First-principles data

## Sc₄Co₂NiZn (R3̄m)
HSE06 results
elastic constant C33: 195.4 GPa
elastic constant C44: 50.18 GPa
Poisson's ratio (Hill average): 0.295
longitudinal speed of sound in a polycrystal: 5.776 km/s
transverse speed of sound in a polycrystal: 3.115 km/s
elastic Debye temperature: 411.2 K

## AgAl2Te4 (P-42m)
LDA results
elastic constant C33: 53.17 GPa
elastic constant C44: 16.96 GPa
Poisson's ratio (Hill average): 0.341
longitudinal speed of sound in a polycrystal: 3.226 km/s
transverse speed of sound in a polycrystal: 1.585 km/s
elastic Debye temperature: 170.5 K

## Ba₂MgZnN (P4/mmm)
r2SCAN results
elastic constant C33: 95.14 GPa
elastic constant C44: 23.83 GPa
Poisson's ratio (Hill average): 0.252
longitudinal speed of sound in a polycrystal: 3.880 km/s
transverse speed of sound in a polycrystal: 2.234 km/s
elastic Debye temperature: 244.5 K

## MnRh₂Cd₄ (P4/mmm), keeping the MnRh₂Ga₄ lattice
PBEsol results
elastic constant C33: 344.5 GPa
elastic constant C44: 94.40 GPa
largest spin moment on one atom: 3.185 μB
Poisson's ratio (Hill average): 0.415
longitudinal speed of sound in a polycrystal: 5.687 km/s
transverse speed of sound in a polycrystal: 2.171 km/s

## LaCdPS (R3̄m), keeping the LaZnPS lattice
r2SCAN results
elastic constant C33: 109.5 GPa
elastic constant C44: 37.74 GPa
Poisson's ratio (Hill average): 0.336
longitudinal speed of sound in a polycrystal: 4.772 km/s
transverse speed of sound in a polycrystal: 2.374 km/s
elastic Debye temperature: 277.8 K

## Sn2GeSSe5 (P3m1)
r2SCAN+rVV10 results
elastic constant C33: 28.75 GPa
elastic constant C44: 9.20 GPa
Poisson's ratio (Hill average): 0.261

## Tl₈Al (I4/mmm)
PBEsol results
elastic constant C33: 46.87 GPa
elastic constant C44: 11.27 GPa
Poisson's ratio (Hill average): 0.416

## InB₂P₃ (P6₃/m)
rVV10 results
elastic constant C33: 27.17 GPa
elastic constant C44: 1.88 GPa
Poisson's ratio (Hill average): 0.299